DFT results

formula, space group, system, theory, result, measured
In2AlAs3, P3m1, -, GGA-PBE, mean atomic volume 27.5 Å³ per atom, -
Ga2SeS, P-6m2, -, PBE+D3(BJ), a 3.682 angstrom; c 15.61 angstrom; D_calc 4.538 g/cm³; mean NN distance 2.407 angstrom; shortest bond length from S to its first coordination sphere 2.369 angstrom; longest S bond length in the first coordination shell 2.369 angstrom, -
In₃Ga₂AlP₆, "P3m1, No. 156", (0001) plane strained biaxially by +1.2%, GGA-PBEsol, a 4.052 angstrom; c 19.55 angstrom; D_calc 4.162 g/cm³; mean NN distance 2.422 angstrom; shortest bond length from Ga to its first coordination sphere 2.349 angstrom; longest Ga bond length in the first coordination shell 2.445 angstrom, -
NaNbO₃ (sodium niobate), "R3c, No. 161", -, GW (G0W0 from PBEsol), theoretical E_g 4.27 eV, NaNbO3 (Pbcm): band gap = 3.4 eV (approximate typical value)